First-principles data

We ran DFT (PBE) on ordered Ge0.5Si2.5N4 [Pm] and found that its m_e* is 0.46 mₑ. We ran DFT (PBEsol) on Na2MgSiO4 [C222_1] and found that its m_e* is 0.44 mₑ. When SrReH9 [P6_3/mmc] is calculated with DFT (LDA), the m_e* is 1.37 mₑ. When TiGeN2O [Cc] (+1.5% shear strain between [001] and [100]) is calculated with DFT (PBE) (remark: doubtful), the m_e* is 2.04 mₑ. We ran r2SCAN+D3(BJ)-ATM on K3TaO8 [I-42m] (+0.75% biaxial strain in the (001) plane) and found that its m_e* is 1.50 mₑ. We ran WC on ordered Sr0.5Ba0.5F2 [P4/mmm] and found that its m_e* is 0.52 mₑ. We ran DFT (r2SCAN) on Li5F3Cl2 [R-3m] (at 1.5 GPa) and found that its m_e* is 0.76 mₑ. When germanium(IV) oxide [C2/c] (+1% biaxial strain in the (001) plane) is calculated with PBEsol+D3(BJ), the m_e* is 0.56 mₑ.